[DFT-r2SCAN] intermetallic Ca2Zn4AlSn3 (space group C222, No. 21): energy of formation = -0.30 eV per atom
[PET-OMat-S (machine-learned potential)] manganese boride MnB4 (space group Immm, No. 71), biaxially strained by -2.4% in the (100) plane: energy relative to the unstrained cell = 20.09 meV/atom, mean in-plane stress, positive in tension = -19.29 GPa